{"formula": "trigonal Fe2Mn", "sg": "P-3m1", "xc": "r2SCAN", "remark": "doubtful", "lowest optical phonon at the zone centre (negative if imaginary) [cm⁻¹]": 113.0}
{"formula": "tetragonal ZrVCu2Ga4", "sg": "P4mm", "xc": "PET-OMat-S (machine-learned potential)", "lowest optical phonon at the zone centre (negative if imaginary) [cm⁻¹]": 73.32}